Simulation summary

formula  symmetry  method  result
Au2PdSn  I-4m2, No. 119  r2SCAN  ⟨q_Bader⟩(Au) -0.35 e; ⟨q_Bader⟩(Pd) -0.15 e; ⟨q_Bader⟩(Sn) 0.86 e
Zr3FeAl3Ge2  P-62m, No. 189  r2SCAN  enthalpy of formation -0.62 eV/atom
Sr6PdPt  R-3  r2SCAN  bare intraband plasma frequency ħω_p 2.08 eV; position of the lowest plasmon resonance 5.21 eV; Q_LSP (−ε′/ε″) at 633 nm 1.1; solar absorptance αs (opaque) 40 %; luminous transmittance of a 10 nm thick film 58 %; energy width ΔE of the hyperbolic window 0.00 eV
Y3GeS6  Cmc2_1, No. 36  r2SCAN  4d-projected electron count per Y site in the occupied bands 1.7; 4s-projected electron count per Ge site in the occupied bands 1.6; mean energy of the filled germanium 4s states measured from the Fermi level -8.79 eV; 4p-projected electron count per Ge site in the occupied bands 2.0; 3p-projected electron count per S site in the occupied bands 4.7; mean energy of the filled sulfur 3p states measured from the Fermi level -3.71 eV
FeV3(PO4)6  R3, No. 146  r2SCAN+U  net magnetization 0.15 μ_B/atom
Ca3Zn2Bi4  C2/m  r2SCAN+rVV10  second-order elastic constant C44 31.8 GPa; second-order elastic constant C55 23.7 GPa; second-order elastic constant C66 19.5 GPa; second-order elastic constant C15 5.1 GPa; second-order elastic constant C25 -1.6 GPa; second-order elastic constant C35 1.3 GPa
Ag4AuBr5  R3m, No. 160  r2SCAN+rVV10  ⟨q_Bader⟩(Ag) 0.49 e; ⟨q_Bader⟩(Au) 0.25 e; ⟨q_Bader⟩(Br) -0.44 e
La8CoAl2  C2/m, No. 12  r2SCAN  net magnetization 0.00 μ_B/atom
Mg3FeAl9Si5  P-62m, No. 189  r2SCAN  average Bader volume of Mg 6.4 Å3; average Bader volume of Fe 33.3 Å3; average Bader volume of Al 8.8 Å3; average Bader volume of Si 32.6 Å3
TiCuAuAl  F-43m, No. 216  r2SCAN  imaginary part of the interband dielectric function at 3 eV 12; imaginary part of the interband dielectric function at 5 eV 14
Ta6Rh5Pt  Immm, No. 71  r2SCAN  average Bader volume of Ta 13.7 Å3; average Bader volume of Rh 17.3 Å3; average Bader volume of Pt 19.5 Å3
BaTeO4 (barium tellurate)  P2_1/c, No. 14  r2SCAN  2p-projected electron count per O site in the occupied bands 5.1; occupied O 2p band centre relative to the VBM -2.11 eV
BaBe2MnCl8  R-3, No. 148  r2SCAN+U shifted to the HSE06 gap  refractive index extrapolated to infinite wavelength 1.78; ε_inf 3.18; 589 nm refractive index 1.81; double refraction at long wavelengths 0.003; birefringence at 589 nm 0.003; Abbe number (νd) 46
GaAlTe2  Pnma, No. 62  r2SCAN+rVV10  modulus of elasticity in shear 19.1 GPa; Young's modulus 46.8 GPa; ν 0.23; ρ 4.96 g/cm^3; bulk modulus B 27.6 GPa; elastic anisotropy index Aᵁ 0.36
YbBe2Si2  P4/nmm, No. 129  r2SCAN  reflectivity at 450 nm 45 %; reflectivity at 550 nm 49 %; reflectivity at 633 nm 54 %; reflectivity at 650 nm 54 %
CrMnRhGa  F-43m, No. 216  r2SCAN  imaginary part of the interband dielectric function at 0.5 eV 25; imaginary part of the interband dielectric function at 0.75 eV 16; imaginary part of the interband dielectric function at 1 eV 14; imaginary part of the interband dielectric function at 1.25 eV 16; imaginary part of the interband dielectric function at 1.5 eV 18; imaginary part of the interband dielectric function at 2 eV 20
Ba4Y2Cu7O15  Cmmm  r2SCAN  main component Vzz of the EFG tensor at Y -1.82 ×10²¹ V/m²; yttrium electric field gradient (EFG) asymmetry parameter 0.30
Ca2Pd6Sn  C2/m, No. 12  r2SCAN  second-order elastic constant C44 19.2 GPa; second-order elastic constant C55 43.3 GPa; second-order elastic constant C66 40.6 GPa; second-order elastic constant C15 3.2 GPa; second-order elastic constant C25 -2.9 GPa; second-order elastic constant C35 3.4 GPa
K3U3GeS8  R-3m, No. 166  HSE06  calculated band gap Eg 0.68 eV
YScAgAu  F-43m, No. 216  r2SCAN  bare intraband plasma frequency ħω_p 4.45 eV; position of the lowest plasmon resonance 11.68 eV; Q_LSP (−ε′/ε″) at 633 nm 0.70; solar absorptance αs (opaque) 40 %; luminous transmittance of a 10 nm thick film 57 %; mean imaginary part of the interband dielectric function from 800 to 2500 nm 26
Nb4MnRh5  P4/mmm  r2SCAN  Nb-4d N(EF) per eV per Nb atom 1.00; Mn-3d N(EF) per eV per Mn atom 0.30; Rh-4d N(EF) per eV per Rh atom 0.47
CsCaTiCl6  C2, No. 5  r2SCAN+U+rVV10 shifted to the HSE06 gap  direct absorption edge (α = 1 μm⁻¹) 4.75 eV; calculated absorption onset relative to the band gap 1.96 eV; direct absorption edge (α = 10 μm⁻¹) 4.84 eV; direct-transition absorption coefficient α(589 nm) 0.00 per μm; η_max of an ideal 0.5 μm thick solar cell (direct transitions only) 1.0 %
Ni2RhPt  P4/mmm, No. 123  r2SCAN  N(EF) 1.09 per eV per atom
Cr2MnRuN  Amm2, No. 38  r2SCAN  enthalpy of formation -0.19 eV/atom